Computed values

## In2LiNaTe4 in No. 82
r2SCAN+D3(BJ) results
lowest zone-centre optic mode frequency (negative when imaginary): 35.91 cm-1
⟨ε∞⟩: 6.005
directionally averaged long-wavelength refractive index: 2.450

## InSc2N3 in No. 164, P = 2 GPa
mBEEF results
atomic volume: 12 Å3/atom

## ScInPbI6 in P312
r2SCAN meta-GGA results
remark: without LO-TO splitting
highest phonon wavenumber at q = 0 (without LO–TO splitting): 191 cm-1

## ordered AgBr0.5Cl0.5 in No. 65
AM05 results
remark: doubtful
⟨ε∞⟩: 4.138
directionally averaged long-wavelength refractive index: 2.034